## Co₂Fe₃ [C2/m, #12]
MEAM (force field) results
lowest q = 0 optical phonon frequency ν_opt (minus sign if imaginary): 97.86 cm⁻¹

## Mo₂SSe₂Te [R3m, #160]
MACE-MPA-0+D3(BJ) (machine-learned potential) results
lowest q = 0 optical phonon frequency ν_opt (minus sign if imaginary): 21.25 cm⁻¹